compound & case & method & remark & shortest molybdenum–hydrogen distance, from the molecule to the surface [Å] \\
\hline
H-terminated Si(110) (one H per top-layer Si atom) & MoOCl4 adsorbed, 1.25 nm² supercell & r2SCAN+rVV10 & an electron probably moves on adsorption & 2.85 \\
H/Si0.5Ge0.5(100)-(2×1) (two H per dimer, one on each atom) & MoO2Cl2 adsorbed, 1.22 nm² supercell & r2SCAN+rVV10 & one random arrangement of the alloy & 2.54 \\